DFT results

| Crystal | Space group | Theory | Result |
|---|---|---|---|
| Hf-Mn-Rh-Pt compound HfMnRhPt | I-4m2 | r²SCAN | Bader volume averaged over Hf sites 12.3 Å³; Bader volume averaged over Mn sites 11.3 Å³; Bader volume averaged over Rh sites 19.1 Å³; Bader volume averaged over Pt sites 22.1 Å³ |
| C10H12N4O5S2Zn | C2/c | r²SCAN+rVV10 | mean Bader charge on zinc atoms 1.36 e; mean Bader charge on carbon atoms 0.61 e; mean Bader charge on oxygen atoms -1.29 e; mean Bader charge on nitrogen atoms -1.34 e; mean Bader charge on hydrogen atoms 0.32 e; mean Bader charge on sulfur atoms 0.24 e |
| Sc-Zr-Cu compound ScZrCu2 | P4/mmm | r²SCAN | main component Vzz of the EFG tensor at Sc -1.03 ×10²¹ V/m²; electric field gradient asymmetry η at the scandium nucleus 0.00; magnitude of e²qQ/h at the Sc site 5.45 MHz; frequency of the uppermost Sc NQR line 1.17 MHz; main component Vzz of the EFG tensor at Zr 2.43 ×10²¹ V/m²; electric field gradient asymmetry η at the zirconium nucleus 0.00 |
| Sr3Ir4Si4 | Immm | r²SCAN | worst-axis resistivity scaling figure of merit ρ0 × λ 50.3 ×10⁻¹⁶ Ω m² |
| strontium zinc oxysulfide (SrZnOS) | P63mc | r²SCAN | hole effective mass in the ab plane 1.5 m_e; hole effective mass along c 1.4 m_e |
| La-Ir-In compound La2Ir2In3 | C2/m | r²SCAN | mean Bader charge on lanthanum atoms 1.44 e; mean Bader charge on iridium atoms -1.54 e; mean Bader charge on indium atoms 0.07 e |
| Tl3Sr2PaO6 | C2/m | r²SCAN | 5f-projected electron count per Pa site in the occupied bands 1.5; occupied Pa 5f band centre relative to the VBM -1.43 eV; 2p-projected electron count per O site in the occupied bands 4.9; occupied O 2p band centre relative to the VBM -1.69 eV |
| C12H16O2 | P-1 | r²SCAN + spin-orbit coupling | r2SCAN band gap with spin-orbit coupling 3.57 eV |